rev-vdW-DF2 gives N₂* on Rh(111) bearing 2.5 pre-adsorbed N,N′-dimethylacetamidinate (Me-amd) ligands per nm² (1.57 nm² cell, Me-amd: N,N'-dimethylacetamidinate) (remark: this method missed its lab check on clean surfaces; the clean surface's cell may differ in width) a change in adsorption energy from the clean surface (positive if weaker) of -0.06 eV.
DD-PBE0 on HSE06 geometries gives a Rh_Mg center in periclase (MgO) (charge +2, spin 1/2, about D4h symmetry, nucleus: Mg with 6 O at 2.05 to 2.15 Å, 3.03 Å from the atom with the most spin, mean of 4 alike) (remark: the isotropic part lacks core polarization) an isotropic ²⁵Mg hyperfine coupling a of -1.55 MHz and an axial ²⁵Mg hyperfine coupling b (A∥ = a + 2b) of -0.32 MHz.
PBE0-D3(BJ)/SMD//B3LYP-D4 with no outer waters gives the conversion of [NbO(C₃H₂O₄)(OH)(H₂O)₂] to [NbO(C₃H₂O₄)(C₃H₃O₄)(H₂O)₂] in water with uptake of C₃H₄O₄ and release of H₂O (ligand, in any protonation state: malonate) (remark: not checked against measurements, and ωB97M-V/SMD's mean absolute error on binding constants is 9.3 log units) a log10 of the equilibrium constant at 25 °C of 0.5.
HSE06 on r2SCAN geometries gives an O atom (bonded to 2 Ga and 1 Zn; 3.35 Å from the defect) at an O vacancy (charge 0; the missing O was bonded to 2 In, 1 Ga and 1 Zn; nearest metals In at 1.7 Å, Zn at 1.9 Å, Ga at 2.1 Å, In at 2.7 Å and Zn at 3.7 Å) in amorphous In-Ga-Zn oxide (In:Ga:Zn = 2:1:3) (remark: such values missed their lab check; a learned potential made the glass) a quadrupole coupling C_Q of ¹⁷O of 6.08 MHz.
HSE06 + one-dimensional multiphonon theory predicts that a Pd_Zr center in monoclinic ZrO₂ in P2₁/c (total magnetic moment 0 μB for q = 0 and 1 μB for q = -1) (remark: from an extrapolated curve; such values missed their lab check badly, and real capture can be far faster) has a direct multiphonon capture cross-section at 300 K (electron capture at charge 0) of 6.7e-21 cm², a direct multiphonon capture cross-section at 150 K (electron capture at charge 0) of 1.9e-21 cm², a direct multiphonon capture cross-section at 450 K (electron capture at charge 0) of 3.7e-20 cm², a direct multiphonon capture coefficient at 300 K (electron capture at charge 0) of 4.5e-14 cm³/s and an activation energy of the capture cross-section near 300 K (electron capture at charge 0) of 0.09 eV.
rev-vdW-DF2 predicts that an ordered monolayer of the carboxylic acid C7H5F9O2 (R-COOH → RCOO* + ½ H2, R = 1H,1H,2H,2H-perfluorohexyl) on bare (0001)-oriented cobalt surface (grafting density 2.72 molecules/nm², 1 per simulation cell) (remark: this kind of calculation missed its lab check; such tilts were far too large) has a tilt of the tails from the surface normal of 56 degrees.
DFT (r2SCAN) predicts that Geᵢ migration in Ti₂AlN in P6₃/mmc has a magnetic moment of Ge (at the transition state) of 0 μB, a relaxation volume (at the transition state) of 10.7 Å³, a shortest Ge-Al distance (at the transition state) of 2.32 Å and a shortest Ge-Ti distance (at the transition state) of 2.55 Å.
RPBE//rev-vdW-DF2 gives the reaction H2* → 2 H* on Si-terminated CoSi2(111) precovered with 10.8 H per nm² (cell cross-section 1.12 nm^2) (remark: the clean surface's value is doubtful; it binds differently on the clean surface) an energy of the transition state less that on the clean surface, both relative to the gas of 0.39 eV.
ωB97M-V//ωB97X-D3(BJ) gives the gas-phase ion-pair formation e⁻ + LaCl2(NHtBu) → LaCl(NHtBu)⁺ + Cl⁻ + e⁻ (remark: not checked against measurements) a thermochemical threshold energy at 0 K of 6.84 eV.
hybrid DFT (HSE06) gives an O atom (bonded to 3 Hf at 1.99 to 2.14 Å; 2.2 Å from the defect's centre; 5.0 Å into the amorphous HfO2 from the other interface) at interstitial H (charge -1; 5.2 Å into the amorphous HfO2 from the interface) in a stack of amorphous HfO2 on amorphous SiO2 (remark: one small model of the interface; includes a wider rearrangement of the stack) an intrinsic-atomic-orbital (IAO) charge of O (ground state) of -0.75 e.
r2SCAN on HSE06 geometries predicts that the Hᵢ-N_O associate in C-type Y₂O₃ (charge state -1, total spin 1/2, approximate point group C1) (remark: this charge is never the stable one) has a net spin on all the H atoms of 0.00 electrons, a net spin on all the N atoms of 0.01 electrons, a net spin on all the O atoms of 0.38 electrons and a net spin on all the Y atoms of 0.61 electrons.
PBEsol on r2SCAN+rVV10 geometries gives an unsupported (0001) film of hexagonal (P-3m1) La₂O₃, 6 cation layers thick (1 scandium in place of lanthanum per 53 Å² cell, outermost cation layer, clean surfaces, 2×2, Miller indices from a 3.9×3.9×6.1 Å cell) (remark: the same calculation in r2SCAN+rVV10 missed its lab check; includes a lasting rearrangement of the host) a segregation energy from the film's middle (negative if favorable) of -0.129 eV per Sc.
optB88-vdW//rev-vdW-DF2 gives the reaction Al(iPr-amd)(CH3)2* → Al(CH3)2* + iPr-amd* on Al/Cu-terminated η2-CuAl(001) (axes b < c < a) (iPr-amd: N,N'-diisopropylacetamidinate) (remark: this method puts whole depositions too far uphill) a reaction energy (each species adsorbed separately) of -0.30 eV.
PBE0-D3(BJ)//ωB97X-D3(BJ) predicts that the homogeneous gas reaction in which AlH(C₂H₅)₂ and BH₃ swap ligands to yield AlH₂(C₂H₅) and BH₂CH₂CH₃ (remark: not checked against measurements) has a reaction enthalpy at 298 K of -23.6 kJ/mol.
TASK on r2SCAN geometries gives P-site-doped GaP (F-43m) with 3.9×10²⁰ O atoms per cm³ (1.56% of that sublattice) (periodic dopants in charge state q = 0, undoped lattice parameters from r2SCAN, w/o SOC) (remark: not checked against measurements) a band velocity relative to the undoped band's (corrected for the array's band folding, conduction band, at the level that one electron per dopant would reach) of 0.88, a spectral weight kept by the unfolded band (conduction band, at the level that one electron per dopant would reach) of 90 %, a share of the band on O (conduction band, at the level that one electron per dopant would reach) of 1.0 % and a share of the band on the replaced atom before doping (conduction band, at the level that one electron per dopant would reach) of 0.6 %.
r2SCAN with HSE06 band edges predicts that interstitial Au in YAG (Y3Al5O12) in Ia-3d (in the growth that favours it most, with chemical potentials relative to the elements of 0 eV for Au) (remark: a lower state may be missing; not checked against measurements) has a formation energy with Fermi level at valence band top (charge +2) of 1.73 eV, a formation energy with Fermi level at valence band top (charge +1) of 3.32 eV, a formation energy with Fermi level at valence band top (charge 0) of 8.62 eV, a formation energy with Fermi level at valence band top (charge -1) of 12.25 eV and a formation energy with Fermi level in mid gap of 6.44 eV.
r2SCAN ΔSCF gives a Ga atom (neighbours O at 1.84, 1.85 and 1.89 Å; H at 1.55 Å; nearest metal Ga at 3.00 Å; 1.55 Å from the defect) at an O vacancy holding two H (charge 0; as two H on metals; the missing O was bonded to 1 In and 2 Ga; nearest metals In at 1.9 Å, Ga at 2.0 Å, Ga at 2.5 Å, Ga at 3.2 Å and Ga at 3.6 Å) in amorphous In-Ga-Zn oxide (In:Ga:Zn = 2:3:1) (remark: not checked against measurements; a learned potential made the glass; includes a lasting rearrangement of the glass) a core-level Ga 2p binding-energy shift (relative to its element's mean in the defect-free film) of 0.03 eV.
DFT (r2SCAN) predicts that the Si_In-Mg_In associate in zinc-blende InP (charge 0, Cs symmetry, local vibrational mode: the 10th highest of 12 found about its light atoms, in a phonon gap) (remark: further local modes may be missing) has a share of the mode's kinetic energy (on the defect's Si) of 0.20, a share of the mode's kinetic energy (on a P 2.32 Å from the defect's Si, the higher in share of 2 such) of 0.16, a share of the mode's kinetic energy (on a P 2.32 Å from the defect's Si, the lower in share of 2 such) of 0.11, a share of the mode's kinetic energy (on the defect's Mg) of 0.07, a share of the mode's kinetic energy (on a P 2.51 Å from the defect's Mg, the higher in share of 2 such) of 0.03 and a share of the mode's kinetic energy (on a P 2.31 Å from the defect's Si) of 0.03.
r2SCAN-D4//ωB97X-D3(BJ) predicts that gaseous Co(CF3)(CO)3 (name: tricarbonyl(trifluoromethyl)cobalt) (remark: not checked against measurements; the double hybrid and the other functionals disagree; a ground state's spin is unsure) has a vertical ionization energy of 8.58 eV and an adiabatic electron affinity of 2.55 eV.
ωB97M-V/C-PCM//B3LYP-D4 predicts that Si-Si oxidation in SiH(SiH₃)(OH)-SiH₃ (Si cluster model) by aqueous H₂O₂ + HCl (multi-step oxidation pathway, 3 extra explicit waters, 1 mol L⁻¹ pre-associated etchant) (remark: this method missed its lab check) has a Gibbs energy of the reactant complex relative to the separated reactants (25 °C) of 13.3 kJ/mol, a Gibbs energy of the first transition state relative to the separated reactants (Si-O forms and 2 H transfers, 25 °C) of 40.4 kJ/mol, a Gibbs energy of the intermediate relative to the separated reactants (adduct, 25 °C) of 33.4 kJ/mol, a Gibbs energy of the second transition state relative to the separated reactants (2 Si-O bonds form, Si-Si breaks, O-O breaks and H transfer, 25 °C) of 96.0 kJ/mol and a Gibbs energy of the product complex relative to the separated reactants (25 °C) of -525.5 kJ/mol.
HSE06 on r2SCAN geometries gives an In atom (with a share of the trapped electrons; neighbours O at 2.16, 2.20 and 2.28 Å; nearest metal Ga at 2.83 Å; 2.54 Å from the defect) at interstitial H (charge -1; as a hydroxyl; nearest metals Ga at 2.4 Å, Ga at 2.5 Å, In at 2.5 Å, Ga at 3.3 Å and Ga at 3.5 Å) in amorphous In-Ga-Zn-O (In:Ga:Zn = 1:4:1) (remark: such values missed their lab check, which had only other elements; a learned potential made the glass; the structure isn't a minimum in HSE06; metals trap two of the electrons, and in HSE06 such forms are almost never as stable as charge +1; includes a lasting rearrangement of the glass) a quadrupole coupling C_Q of ¹¹⁵In of -270 MHz and a field-gradient asymmetry η of 0.45.
rev-vdW-DF2//r2SCAN+rVV10 gives a neutral S atom on C's site in clean diamond(001)-(2×1) surface (periodic surface cell, 1.01 nm²) (remark: r2SCAN+rVV10 missed its lab check; a carrier lies partly on the slab's underside; its electronic state is in doubt; the reference's carrier lies at the surface, so it depends on that one's depth) a segregation energy from the ninth atomic layer to the top atomic layer (negative if favourable) of -9.90 eV, a segregation energy from the ninth atomic layer to the third atomic layer (between the dimer rows) (negative if favourable) of -3.57 eV, a segregation energy from the ninth atomic layer to the third atomic layer (under a dimer row) (negative if favourable) of -3.49 eV, a segregation energy from the ninth atomic layer to the fourth atomic layer (between the dimer rows) (negative if favourable) of -2.64 eV, a segregation energy from the ninth atomic layer to the fourth atomic layer (under a dimer row) (negative if favourable) of -1.59 eV and a segregation energy from the ninth atomic layer to the sixth atomic layer (negative if favourable) of -0.70 eV.
r2SCAN+rVV10 on rescaled r2SCAN geometries predicts that Cl trapped at a vacancy of N in Nb₄N₃ in I4/mmm (lowest-energy V_N site, Cl coordination: 6 Nb + 8 N, incl. E_f(V_N), μ_Cl from Cl₂(g), μ_N from pure N) (remark: not checked against measurements) has a solution energy (without zero-point energy) of 4.13 eV and a solution energy (with zero-point energy from r2SCAN) of 4.17 eV.
hybrid DFT (HSE06) gives a Cd_In center in cubic In₂O₃ (charge 0, spin 1/2, on the In site with 6 O at a mean 2.19 Å, about C2 symmetry, nucleus: In with 6 O at 2.14 to 2.23 Å, 4.33 Å from the atom with the most spin, mean of 2 alike) (remark: the isotropic part lacks core polarization) a principal ¹¹⁵In hyperfine value (smallest in size) of -31.8 MHz, a principal ¹¹⁵In hyperfine value (middle in size) of -31.9 MHz and a principal ¹¹⁵In hyperfine value (largest in size) of -33.7 MHz.